DFT results

Calculations on Mg4SnGeSi2O12 (P1) with DFT (LDA) yield an electron effective mass m* of 0.47 m_e. With DFT (r2SCAN), we obtain for Bi2VSbO8 (P-1) an electron effective mass m* of 0.56 m_e. Calculations on NaLi2N3O6 (Imm2) with DFT (PBE) yield an electron effective mass m* of 4.29 m_e. Calculations on Rb3Ge3BrCl2I6 (Cm) with DFT (PBEsol) yield an electron effective mass m* of 0.09 m_e. Calculations on TiSn2Si3O12 (P2) with r2SCAN+rVV10 yield an electron effective mass m* of 0.78 m_e. Calculations on Y2Sc4AlGaN8 (P1) with DFT (LDA) yield an electron effective mass m* of 0.28 m_e. Calculations on Na2LaLuO4 (I-4m2) with RPBE yield an electron effective mass m* of 0.41 m_e. Calculations on Zn4Te2SeS (P-42m) with DFT (PBE) yield an electron effective mass m* of 0.09 m_e. With r2SCAN+D3(BJ), we obtain for a two-dimensional (2D) nanosheet of GaTeCl (Pnnm) (2 layers) an electron effective mass m* of 0.31 m_e. Calculations on Cd3ZnTe3Se (Amm2) with GLLB-SC yield an electron effective mass m* of 0.09 m_e. With r2SCAN+D3(BJ), we obtain for Mg3ICl5 (P31m) an electron effective mass m* of 0.37 m_e. With DFT (PBE), we obtain for In3Ga3AlBN8 (Cm) an electron effective mass m* of 0.12 m_e. Calculations on Y3ScGaInN6 (Cm) with DFT (PBEsol) (remark: doubtful) yield an electron effective mass m* of 0.41 m_e. With rVV10, we obtain for a sheet of BiTeI (P63mc) (4 layers) an electron effective mass m* of 0.31 m_e. With PBEsol+D3, we obtain for SbI3F8 (P-1) an electron effective mass m* of 2.88 m_e. Calculations on In6PAs5 (Pm) with DFT (r2SCAN) (remark: doubtful: the gap is so narrow that the bands may be inverted) yield an electron effective mass m* of 0.02 m_e. With GLLB-SC, we obtain for Zr2SnPtS8 (C2/m) (remark: doubtful) an electron effective mass m* of 0.51 m_e. Calculations on HfTiN2BrCl (Pm) with DFT (LDA) (remark: doubtful) yield an electron effective mass m* of 0.46 m_e. Calculations on a two-dimensional (2D) nanosheet of BN (P-6m2) (3 layers) with DFT (PBEsol) yield an electron effective mass m* of 0.52 m_e. With DFT (PBE), we obtain for PbGeTi2O6 (I4mm) (remark: doubtful) an electron effective mass m* of 1.27 m_e. Calculations on In2GaAlS6 (R3) with DFT (r2SCAN) yield an electron effective mass m* of 0.14 m_e. Calculations on Mn2NbVO7 (Cm) with DFT (PBEsol) yield an electron effective mass m* of 2.01 m_e. With DFT (PBEsol), we obtain for Bi2SeS2 (Pnma) an electron effective mass m* of 0.30 m_e. With LDA (VWN), we obtain for 3R-WS2 an electron effective mass m* of 0.51 m_e. Calculations on CsRbGeF6 (F-43m) with DFT (PBEsol) yield an electron effective mass m* of 0.68 m_e. With DFT (PBEsol), we obtain for Sn2Pt2S7Se (Cm) an electron effective mass m* of 0.51 m_e. With PBE+D3(BJ), we obtain for Al6As2PSb3 (P31m) an electron effective mass m* of 0.13 m_e. Calculations on MgAlInS4 (Imma) with DFT (r2SCAN) yield an electron effective mass m* of 0.36 m_e. Calculations on Se2S7 (P1) with PBE+D3(BJ) (remark: doubtful: the result may have an error that comes from the set-up or the analysis) yield an electron effective mass m* of 1.87 m_e. With DFT (PBE), we obtain for K4Br3Cl (Im-3m) an electron effective mass m* of 0.36 m_e. With PBEsol+D3(BJ), we obtain for a two-dimensional (2D) nanosheet of H2CdO2 (P-3m1) (4 layers) an electron effective mass m* of 0.27 m_e. Calculations on a two-dimensional (2D) nanosheet of W2Mo2Se3STe4 with GLLB-SC yield an electron effective mass m* of 0.47 m_e.